Computed values

Dichlorobis(cyclopentadienyl)hafnium adsorbed on a full inhibitor layer of acetylacetone (enol) (bound by Hacac → C5H7O2* + ½ H2; 2.7 per nm²), less one molecule per cell, on clean W(110) surface (supercell area of 1.48 nm²) was studied in transition-state theory on r2SCAN+rVV10 (remark: not checked against measurements; with estimated vibrations), where its Arrhenius activation energy of molecular desorption (250 °C) equals 2.10 eV, its log10 of the prefactor of molecular desorption in s⁻¹ (250 °C) equals 18.8, its log10 of the rate constant of molecular desorption in s⁻¹ (150 °C) equals -6.3, its log10 of the rate constant of molecular desorption in s⁻¹ (250 °C) equals -1.4 and its log10 of the rate constant of molecular desorption in s⁻¹ (350 °C) equals 1.8.
Within transition-state theory on r2SCAN+rVV10, Mo(CO)6 adsorbed on a full inhibitor layer of benzotriazole (bound by benzotriazole + OH* → C6H4N3* + H2O; 2.1 per nm²) on OH-terminated amorphous SiO₂ (4.1 OH nm⁻²) (supercell area of 1.45 nm²) (remark: not checked against measurements; one patch of a glass that a learned potential made; the slab has a lower form; with estimated vibrations) is found to have a Arrhenius activation energy of molecular desorption (250 °C) of 0.58 eV, a log10 of the prefactor of molecular desorption in s⁻¹ (250 °C) of 16.4, a log10 of the rate constant of molecular desorption in s⁻¹ (150 °C) of 9.5, a log10 of the rate constant of molecular desorption in s⁻¹ (250 °C) of 10.9 and a log10 of the rate constant of molecular desorption in s⁻¹ (350 °C) of 11.7.